Simulation summary

Ga dangling bond with N_3 back-bonding and an added H, near the Si3N4/Al0.25Ga0.75N interface on the polar faces, interface 1: metal-face Al0.25Ga0.75N(0001)/Si3N4, 0.6 Å into Al0.25Ga0.75N / r²SCAN (remark: one site in one model; a lower structure may be missing; a form with H as a separate proton is probably lower; not checked against measurements) / energy gained by binding H, relative to interstitial H 5.8 Å into Al0.25Ga0.75N, for EF at the Al0.25Ga0.75N valence-band edge -2.09 eV